formula  symmetry  case  functional  result
Ca₂GeTe₃  Immm  -  DFT-PBEsol  Hill-averaged shear modulus GH 27.20 GPa; E_Hill 67.78 GPa; ν_VRH 0.246; isotropic aggregate VP 4.014 km/s; S-wave velocity of the polycrystalline material 2.329 km/s; θD from elastic constants 248.9 K
VTaC₂  P4mm  neutral vanadium on the Ta site (site 2 of 3), 48-atom host supercell  DFT-r2SCAN  electronic DOS in a window of about ±0.4 eV centered on the Fermi energy 0.440 states/eV per atom